{"compound": "(2×2)-O_hcp/Ru(0001) at θ_O = 0.25", "system": "surface Ru atom (bonded to 9 Ru, and to O of the adsorbate; 1.2 Å below the adsorbate-free surface's top heavy atom; one of 2 alike) beside intact adsorbed Hf(OMe)4, θ = 0.99 nm⁻²", "method": "PBEsol ΔSCF on r2SCAN+rVV10 geometries", "remark": "its lab check passed, but had no case like this", "Ru 3d5/2 binding energy (referenced to the Fermi level, calibrated to one measured line) [eV]": 279.82, "XPS chemical shift of Ru 3d5/2 from the substrate component [eV]": -0.18}
{"compound": "bare Mo(110)", "system": "reaction MoCp2H2 → MoH(C5H5)2* + H* (MoCp2H2 = bis(cyclopentadienyl)dihydridomolybdenum), 1.12 nm² cell, gas at 10 Pa", "method": "transition-state theory on r2SCAN+rVV10", "remark": "this method missed its lab check on sticking probabilities; a lower path may exist; the saddle may be that of another motion", "log10 of the reaction probability at 250 °C": 0.0}
{"compound": "diamond (C)", "system": "vacancy–H defect pair (V_C–H_i), q = 0, S = 3/2, approximately C_3v symmetry", "method": "r2SCAN on HSE06 geometries", "remark": "such values missed their lab check; a state with opposed spins is lower; not HSE06's ground state; not corrected for spin contamination", "spin-spin dipolar zero-field splitting parameter D [MHz]": 1974, "magnitude of the zero-field splitting parameter E (spin-spin contribution only) [MHz]": 0.00}
{"compound": "IrAl", "space_group": "Pm-3m", "system": "isolated 0.21 nm thick (110) slab, number of atomic layers N = 1", "method": "r²SCAN", "remark": "magnetic here, unlike the bulk, perhaps spuriously", "g(EF), electronic density of states per atom at the Fermi level [states/(eV atom)]": 0.867}
{"compound": "indium zinc oxide (amorphous, 1 In per 3 Zn)", "system": "O atom (bonded to 4 Zn; 3.87 Å from the defect) at interstitial H (charge +1; as a hydroxyl; nearest metals Zn at 2.5 Å, Zn at 2.5 Å, Zn at 2.5 Å, Zn at 2.6 Å and Zn at 2.7 Å)", "method": "HSE06 on r2SCAN geometries", "remark": "such values missed their lab check; a learned potential made the glass", "C_Q(¹⁷O) [MHz]": 4.20}
{"compound": "gas-phase ligand-exchange reaction WF6 + SiH2Cl2 → WClF5 + SiH2ClF", "method": "ωB97X-D3(BJ)", "entropy change from separated reactants to the transition state on the singlet potential energy surface at 298 K and 1 bar [J/(mol K)]": -167.4, "ZPE(TS) − ΣZPE(isolated reactants) for the singlet path [kJ mol⁻¹]": 5.6}
{"compound": "AlN(0001), with NH2 on three in four of the top Al atoms and NH3 on the rest, carrying the product of N-H* + Ru(EtCp)2 → N-Ru(EtCp)* + EtCpH", "system": "reaction Ru(EtCp)* + H2 → RuH* + EtCpH, lateral cell area 1.00 nm², under 10 Pa of gas", "method": "transition-state theory on HSE06-D3(BJ)//r2SCAN+rVV10", "remark": "not checked against measurements; a higher saddle may lie on the way; the polar slab has an unscreened field; the precursor's own reaction is doubtful; the reference surface relaxed to a lower form", "Arrhenius activation energy of the reaction from the adsorbed state at 250 °C [eV]": 1.58, "log10(k/s⁻¹) from the adsorbed state at 250 °C": -5.4, "log10 of the rate constant of the reverse reaction in s⁻¹ at 250 °C": 8.6, "log10 of the forward rate per site in s⁻¹ at 250 °C, ignoring the reverse reaction": -12.6}
{"compound": "gaseous BF2(OH)", "system": "name: difluoro(hydroxy)borane", "method": "ωB97X-D3(BJ)", "ZPVE [eV]": 0.673, "ω_min (harmonic) [cm^-1]": 443, "highest harmonic frequency ω_max [cm^-1]": 3899}
{"compound": "Ga adatom on a free-standing 1T-HfSe2 monolayer containing a single top-layer Se vacancy", "method": "HSE06+rVV10 on r2SCAN+rVV10 geometries", "remark": "not checked against measurements; assumes that the spin changes freely", "penetration barrier from above, relative to the landing site [eV]": 2.03, "Ea for penetration of the sheet from below, from the landing site [eV]": 1.69}
{"compound": "non-crystalline Al2O3 with 7.2 surface OH groups per square nanometer", "system": "tricarbonyl(trimethylenemethane)ruthenium adsorbed on a full inhibitor layer of ethanol (bound by EtOH + OH* → C2H5O* + H2O; 5.4 per nm²), less one molecule per cell,, A = 1.11 nm² per cell", "method": "transition-state theory on r2SCAN+rVV10", "remark": "not checked against measurements; one patch of a glass that a learned potential made; the slab has a lower form; with estimated vibrations", "Arrhenius desorption activation energy of the intact molecule at 250 °C [eV]": 0.76, "log10 of the pre-exponential factor for molecular desorption in s⁻¹ at 250 °C": 18.7, "decadic logarithm of the molecular desorption rate constant in s⁻¹ at 150 °C": 9.6, "decadic logarithm of the molecular desorption rate constant in s⁻¹ at 250 °C": 11.3, "decadic logarithm of the molecular desorption rate constant in s⁻¹ at 350 °C": 12.5}
{"compound": "the gas-phase ion-pair formation e⁻ + MoCl(NH2) → MoCl⁺ + NH2⁻ + e⁻", "method": "CCSD(T)//ωB97X-D3(BJ)", "remark": "not checked against measurements", "thermodynamic threshold energy at 0 K [eV]": 10.86}
{"compound": "non-crystalline HfO2 with 6.7 surface OH groups per square nanometer", "system": "reaction O-H* + Ru(PhEt)(Et-chd) → O-Ru(PhEt)(Et-chd·H)* (Ru(PhEt)(Et-chd) = (1-ethyl-1,4-cyclohexadiene)(ethylbenzene)ruthenium), A = 1.19 nm² per cell", "method": "rev-vdW-DF2//r2SCAN+rVV10", "remark": "not checked against measurements; a structure isn't fully relaxed; one patch of a glass that a learned potential made", "ΔE_rxn (separated reactants → adsorbed products) [eV]": -0.68}
{"compound": "non-crystalline Ga2O3", "system": "Ga atom (bonded to 4 O; 2.46 Å from the defect) at interstitial H (charge -1; as H on metal; nearest metals Ga at 1.6 Å, Ga at 2.2 Å, Ga at 2.5 Å, Ga at 2.6 Å and Ga at 3.2 Å)", "method": "r²SCAN", "remark": "such values missed their lab check; a learned potential made the glass; usually not the lowest form at this charge; includes a lasting rearrangement of the glass", "⁷¹Ga quadrupole coupling constant (C_Q) [MHz]": 23.3, "ηQ": 0.70}
{"compound": "Al at the Σ5 (001) twist grain boundary in fcc Rh", "system": "1.38 solute atoms per nm²", "method": "RPBE", "remark": "the same calculation in r2SCAN missed its lab check", "energy change on moving the solute from its most stable bulk Rh site to the most stable segregation site (negative if bound) [eV]": -0.14}
{"compound": "third intermediate in the aqueous cleavage of the Si-O bond of SiF3-OSi(CH3)3 (a cluster model of a silylated oxide or low-k film) by HF with H3O⁺", "system": "3 further explicit waters, etchant at 1 mol/L, its parts already together, associative path; at this point: adduct", "method": "B3LYP-D4/C-PCM", "length of the Si–O bond to the leaving group [Å]": 1.841}
{"compound": "clean (110) facet of W", "system": "bis(cyclopentadienyl)dihydridomolybdenum adsorbed on a full inhibitor layer of (dimethylamino)trimethylsilane (bound by SiMe3(NMe2) → SiC5H14N* + ½ H2; 2.0 per nm²), less one molecule per cell,, A = 1.48 nm² per cell", "method": "transition-state theory on optB88-vdW//r2SCAN+rVV10", "remark": "not checked against measurements; with estimated vibrations", "Arrhenius desorption activation energy of the intact molecule at 250 °C [eV]": 3.93, "decadic logarithm of the molecular desorption rate constant in s⁻¹ at 150 °C": -28.9, "decadic logarithm of the molecular desorption rate constant in s⁻¹ at 250 °C": -19.9, "decadic logarithm of the molecular desorption rate constant in s⁻¹ at 350 °C": -13.9}
{"compound": "beta-Si3N4", "space_group": "P63/m", "system": "N on Si's site, charge +2, spin 1/2, about Cs symmetry, nucleus: N with 2 Si at 1.72 Å, with the most spin", "method": "HSE", "isotropic ¹⁴N hfcc [MHz]": 24.0, "¹⁴N anisotropic hyperfine constant b (A∥ = a + 2b) [MHz]": 37.5, "¹⁴N NQCC [MHz]": 5.24, "quadrupolar asymmetry parameter ηQ": 0.65, "net spin within the atom's Voronoi cell [electrons]": 0.788, "integrated s spin density inside the atomic PAW sphere [electrons]": 0.018}
{"compound": "isolated neutral K–Sr diatomic system", "system": "lowest-energy state found, ratio of the interatomic potential to the unscreened nuclear repulsion", "method": "scalar-relativistic r2SCAN", "remark": "not checked against measurements", "V(r)/[Z₁Z₂e²/(4πε₀r)] at a separation of 0.6 Å": 0.0444, "V(r)/[Z₁Z₂e²/(4πε₀r)] at a separation of 0.7 Å": 0.0327, "V(r)/[Z₁Z₂e²/(4πε₀r)] at a separation of 0.8 Å": 0.0246, "V(r)/[Z₁Z₂e²/(4πε₀r)] at a separation of 0.9 Å": 0.0184, "V(r)/[Z₁Z₂e²/(4πε₀r)] at a separation of 1 Å": 0.0137, "V(r)/[Z₁Z₂e²/(4πε₀r)] at a separation of 1.1 Å": 0.0105}
{"compound": "reaction TaF5(g) + 5/2 [AlH(CH3)2]2(g) → Ta(s) + 1/2 Al(CH3)3(g) + 4 Al(CH3)2F(g) + 1/2 Al(CH3)F2(g) + 5/2 H2(g)", "method": "ωB97M-V with measured sublimation enthalpies", "remark": "this method missed its lab check", "reaction enthalpy at 298 K [eV]": -0.75}
{"compound": "gas-phase reaction WF5(NH2) → WF5 + NH2", "method": "ωB97M-V//PBE0-D3(BJ)", "remark": "not checked against measurements", "bond dissociation enthalpy (BDE) at 298 K [kJ mol⁻¹]": 318.4, "reaction free energy at 298 K and 1 bar [kJ mol⁻¹]": 264, "reaction free energy at 500 K and 1 bar [kJ mol⁻¹]": 228, "reaction free energy at 700 K and 1 bar [kJ mol⁻¹]": 193}
{"compound": "gaseous InCl(OtBu)", "system": "name: (tert-butoxo)chloroindium", "method": "ωB97X-D3(BJ)", "Hirshfeld atomic charge of In [e]": 0.50, "Hirshfeld atomic charge of Cl [e]": -0.29, "OtBu Hirshfeld charge [e]": -0.22, "Hirshfeld spin on In": 0.63, "Hirshfeld spin on Cl": 0.14, "net spin population on the t-butoxy moiety from Hirshfeld partitioning": 0.23}
{"compound": "Hf0.5Zr0.5O2:In (Pca2₁, 18.8% cation-site substitution, 4.69% of O sites vacant for charge balance)", "system": "cell relaxed to zero stress, single Hf13Zr13In6O61 SQS, all units switched together via the tetragonal structure", "method": "r2SCAN+rVV10", "remark": "not checked against measurements; the polar phase is strongly distorted; a more distorted form of the stress-free polar phase is lower; the tetragonal structure is distorted; the reversed state isn't stable", "barrier to the t-phase [meV per formula unit]": 24.5}
{"compound": "Cu", "space_group": "Fm-3m", "method": "PBEsol on rescaled r2SCAN geometries", "remark": "not checked against measurements", "area-normalized bulk ballistic conductance G_bal/A along [110] at room temperature [×10¹⁵ S/m²]": 1.18}
{"compound": "Al", "space_group": "Fm-3m", "system": "isolated 0.69 nm thick (111) slab, [1-21] transport, 3 ML slab, 300 K", "method": "r²SCAN", "remark": "not checked against measurements", "ballistic-limit G/W [G₀/nm]": 10.9, "Sharvin conductance per unit area [×10¹⁵ S/m²]": 1.23, "ratio of ballistic conductance per cross-sectional area to that of the bulk": 0.862, "conductivity ratio σ/σ_bulk assuming equal, constant relaxation times": 0.721}